With LAK ΔSCF on r2SCAN geometries, we obtain for a Zn atom (neighbours O at 1.86, 2.02, 2.16 and 2.18 Å; nearest metal Zn at 2.87 Å; 2.42 Å from the defect) at an O vacancy (charge +2; the missing O was bonded to 1 Ga and 2 Zn; nearest metals Zn at 1.9 Å, Ga at 2.4 Å, Zn at 2.4 Å, Ga at 2.7 Å and Zn at 2.8 Å) in amorphous Ga-Zn mixed oxide with a molar Ga-to-Zn ratio of 1:1 (remark: not checked against measurements; a learned potential made the glass; without the cell's charged background, about 0.2 eV higher per unit of positive charge) a core-level Zn 2p binding-energy shift (relative to its element's mean in the defect-free film) of 0.76 eV.